DD-PBE0 on HSE06 geometries run on ordered Hf0.5Zr0.5O2 (Pc), vacancy–aluminum defect pair (V_O–Al_Zr), ferroelectric orthorhombic phase with alternating (001) planes of Hf and Zr, q = +2, S = 1/2, at the O site neighboring 2 Hf and 2 Zr at 2.19 Å on average, near-C1 symmetry finished: spin population summed over all Al atoms = -0.01 electrons, spin population summed over all Hf atoms = -0.01 electrons, spin population summed over all O atoms = 1.03 electrons, spin population summed over all Zr atoms = -0.01 electrons
r²SCAN+rVV10 run on isolated slab with 8 metal-atom layers built from bulk ferroelectric Pca21 ZrO2 in the (011) orientation, polar axis along c, under +1.5% biaxial strain, 1 OH⁻ adsorbed on the positive surface and 1 H⁺ on the negative surface per 39 Å² cell (remark: not checked against measurements) finished: cation interlayer relaxation Δd_7,8 vs. bulk (counted from the P+ surface) = -11.5 %
r²SCAN-D4/SMD//B3LYP-D4 run on aqueous-phase reaction of OH⁻ with Si(OH)3-SiH3 (Si cluster model) that breaks the Si-Si bond, 2 added explicit waters, c(etchant) = 1 mol/L, along the associative path (remark: this method missed its lab check) finished: activation free energy at 25 °C (largest rise from the reactants or any earlier minimum) = 48.6 kJ mol⁻¹, base-10 logarithm of the per-bond Eyring rate in s⁻¹ at 25 °C and an etchant concentration of 1 mol L⁻¹ = 4.3
harmonic transition-state theory on RPBE//rev-vdW-DF2 run on dissociation of adsorbed cyclo[CH(CH2CH3)CH2CH2CH2CH2] into cyclo[C(CH2CH3)CH2CH2CH2CH2]* and H* on Ru(10-11) (remark: the reactant is unbound in this method, so this means little) finished: log10 of the forward rate constant in s⁻¹ at 200 °C = 2.8, log10 of the forward rate constant in s⁻¹ at 300 °C = 4.4, log10 of the forward rate constant in s⁻¹ at 400 °C = 5.5
LAK + Landauer transport run on junction with 4 atomic layers of NaCl-type TiC(001) sandwiched between bcc Mo(110) electrodes, bottom-to-top order, 7:5:7 commensurate interface supercell (surface cells per layer), max. strain 2%, layer-to-layer twist of close-packed rows 9°, then 9° (remark: the same calculation in r2SCAN missed its lab check on sharp joins of pure metals; an idealized interface) finished: specific resistance = 3.77 fΩ m², mean electron reflection probability = 80.9 %, G/A (Landauer) = 0.2148 ×10¹⁵ S/m²
hybrid DFT (HSE06) run on wurtzite Al0.75Sc0.25N with Zn on 8.33% of the cation sites and O on 8.33% of the anion sites, zero stress, single Al32Sc12Zn4N44O4 SQS, monodomain state (remark: the same calculation in r2SCAN+rVV10 missed its lab check) finished: piezoelectric strain constant d33 = 17.0 pm/V, piezoelectric strain constant d31 = -6.2 pm/V, piezoelectric strain constant d15 = -2.7 pm/V, d33,f piezo coefficient of a clamped thin film (c-axis direction) = 10.21 pm/V
LAK on r²SCAN geometries run on amorphous indium gallium zinc oxide with an atomic ratio of In:Ga:Zn = 1:1:4, Zn atom (bonded to 4 O at 1.92 to 2.07 Å), melt-quench model no. 4, without defects (remark: such values missed their lab check; a learned potential made the glass; the sign means little, as η is near 1) finished: ⁶⁷Zn quadrupolar coupling constant C_Q = -20.2 MHz
binary-encounter-Bethe (BEB) theory on Hartree-Fock orbitals with an ωB97M-V threshold run on gaseous BH(AsH3), name: (arsine)hydridoboron (remark: not checked against measurements; a ground state's spin is unsure; a species has a lower, rearranged form) finished: σ_ion (total, electron impact, 50 eV) = 7.93 Å², σ_ion (total, electron impact, 70 eV) = 7.88 Å², σ_ion (total, electron impact, 100 eV) = 7.26 Å², σ_ion (total, electron impact, 200 eV) = 5.32 Å², σ_ion (total, electron impact, 500 eV) = 2.94 Å², σ_ion (total, electron impact, 1000 eV) = 1.74 Å²
PBEsol + Boltzmann transport with a constant mean free path run on La3Ni2B2N3 (I4/mmm), r2SCAN structure (remark: the same calculation in r2SCAN missed its lab check; so anisotropic that a polycrystal's value can lie far from the mean) finished: apparent carrier conc. n_Hall at 295 K (from magnitude of avg. R_H) = 1.96 ×10²² cm⁻³, carrier Hall mobility normalised to a mean free path of 1 nm at 295 K = 2.20 cm²/(V s)
detailed balance with unit sticking on rev-vdW-DF2 run on SiH3Br/W(110) (remark: this method missed its lab check on binding energies; some starts fell apart, so it may be short-lived) finished: log10 of the rate constant for desorption in s⁻¹ at 200 °C = -12.8, log10 of the rate constant for desorption in s⁻¹ at 300 °C = -7.7, log10 of the rate constant for desorption in s⁻¹ at 400 °C = -4.1
transition-state theory on r²SCAN+rVV10 run on amorphous SiO2 of low density, one Kr atom, at one cell's bottleneck, in a ring of 9 Si and 9 O atoms, centred 2.58 Å from the nearest atom of the undisturbed glass, closest contact Kr to O 2.88 Å (remark: not checked against measurements; the glass is a bond-switching model; uncertain by an order of magnitude or more; a real film may be far more permeable) finished: common logarithm of that cell's permeation coefficient in mol/(m s Pa) for a dilute gas at 200 °C = -16.0, common logarithm of that cell's permeation coefficient in mol/(m s Pa) for a dilute gas at 400 °C = -15.4, common logarithm of that cell's permeation coefficient in mol/(m s Pa) for a dilute gas at 900 °C = -14.6
RPBE//rev-vdW-DF2 run on the reaction SiBr3* → SiBr2* + Br* on Si/Ti-terminated C54-TiSi2(131) (axes a < b < c) (remark: a reactant or product has no intact minimum; further bonds break past the saddle) finished: activation energy from the adsorbed reactant = 0.07 eV
hybrid DFT (HSE06) run on V_O in amorphous In-Zn-O (In:Zn = 5:1 at. ratio), 3-site average, 3 In + 1 Zn around O, E_F = E_CBM, chemical potential from ½O2 (remark: a learned potential made the glass; not checked against measurements; some of its traps are shallow in r2SCAN, and may ionise in a larger cell) finished: formation energy at charge 0 = 3.50 eV
r²SCAN+rVV10//rev-vdW-DF2 run on reaction Co(tmeda)Cl* → CoCl* + tmeda* on Al/Co-terminated CoAl(110), tmeda: tetramethylethylenediamine (remark: the same calculation in rev-vdW-DF2 missed its lab check; the energy of spin polarization is rev-vdW-DF2's; may be too high, as its change with spin is borrowed; only an estimate, as no saddle converged; the slab's lower magnetic state isn't used) finished: activation energy from the adsorbed reactant = 0.88 eV
PBE0-D3(BJ)//ωB97X-D3(BJ) run on gas-phase dissociative ionization e⁻ + CH2OMe → CH3OCH + H⁺ + 2 e⁻, parent molecule: methoxymethyl radical (remark: not checked against measurements) finished: 0 K thermochemical limit for the reaction = 17.23 eV
r²SCAN+rVV10//rev-vdW-DF2 run on Si(CH3)2(CHCH2)* → Si(CH3)(CHCH2)* + CH3* on Al-terminated θ-CuAl2(001) (remark: not checked against measurements) finished: reaction energy for separately adsorbed reactants and products = 0.17 eV
DFT (r2SCAN) run on amorphous In-Ga-Zn oxide (In:Ga:Zn = 2:1:1), O atom (bonded to 1 In and 2 Ga; 2.78 Å from the defect) at an O vacancy holding two H (charge 0; as two H on metals; the missing O was bonded to 1 In, 1 Ga and 2 Zn; nearest metals In at 1.9 Å, Ga at 2.0 Å, Zn at 2.1 Å, Zn at 2.2 Å and Zn at 3.6 Å) (remark: not checked against measurements; a learned potential made the glass; with the core hole its sign may differ) finished: O 1s BE shift (initial state only) vs. mean O BE of the defect-free film = -0.14 eV, initial-state O 1s core-level binding energy shift relative to the same atom in the defect-free structure = -0.05 eV
DFT (PBEsol) run on Rh (elemental rhodium) (Fm-3m), A step (close-packed, with a square microfacet) on the (111) surface, Rh atom coordinated by 10 atoms within 3.20 Å, non-reconstructed (223) vicinal with single-height steps separating terraces of width 10.8 Å finished: atomic shift from the bulk-truncated position perpendicular to the vicinal plane (positive toward the vacuum) = 0.04 Å, average relative bond-length change Δd/d_bulk = -0.1 %, centre of the occupied d band (ε_d − E_F) = -2.69 eV
r²SCAN+rVV10 run on Cr adatom on freestanding pristine h-BN monolayer, biaxially stretched by 4% (remark: this method missed its lab check) finished: adsorption energy at the most stable site, relative to the isolated atom (positive = bound) = 0.31 eV, transition-state energy relative to the isolated atom, for passage through the sheet = 4.33 eV, adsorption energy at the most stable site relative to bulk Cr, negative if more stable than the bulk = 3.44 eV, energy relative to bulk Cr at the transition state for passing through = 8.08 eV
DFT (r2SCAN) run on Ti5Si3 (pentatitanium trisilicide) (P63/mcm), substitutional platinum impurity at the titanium site (Pt_Ti), most stable of the symmetry-inequivalent sites, chemical-potential limits from the pure elements or the onset of spontaneous vacancies, other compounds neglected (remark: not checked against measurements; a lower electronic state may exist) finished: solution energy of Pt under Ti-rich conditions, relative to bulk Pt = 0.42 eV, solution energy of Pt under Si-rich conditions, relative to bulk Pt = -0.89 eV
r²SCAN+rVV10//rev-vdW-DF2 run on atomic Co adsorbed on Si-terminated CoSi2(111) precovered with 8.1 Cl per nm², 1.12 nm² cell (remark: the same calculation in rev-vdW-DF2 missed its lab check on clean surfaces; the surface itself rearranges) finished: E_form relative to bulk Co = 0.01 eV, ΔE_ads relative to the clean surface (positive = weaker adsorption) = 0.29 eV
DD-PBE0 run on substitutional nitrogen impurity (N_O) in amorphous In-Ga-Zn-O of composition In:Ga:Zn = 10:1:1, oxygen site, original nearest neighbors: Ga 1.84 Å, In 2.04 Å, In 2.14 Å (remark: a learned potential made the glass; not checked against measurements, and a related check on crystals missed; a single hole may be bound too weakly; one site in one model) finished: effective electron–electron correlation energy U = -0.14 eV
ωB97X-D3(BJ) run on gaseous SnH(OMe)⁺, doublet, cation of: hydrido(methoxo)tin finished: Hirshfeld charge on Sn = 0.95 e, charge from Hirshfeld population analysis on the lone H bound to the central Sn = 0.04 e, charge on the MeO ligand from Hirshfeld population analysis = 0.01 e, Hirshfeld spin population on the Sn atom = 0.54, Hirshfeld N_α − N_β for the terminal H on the central Sn = 0.22, Hirshfeld spin density on the methoxy group = 0.24
LAK on r²SCAN geometries run on amorphous In-Ga-Zn oxide (In:Ga:Zn = 1:2:1), O atom (bonded to 2 In and 2 Ga at 1.91 to 2.33 Å), defect-free, quenched sample 1 (remark: such values missed their lab check; a learned potential made the glass) finished: ¹⁷O QCC (C_Q) = -1.55 MHz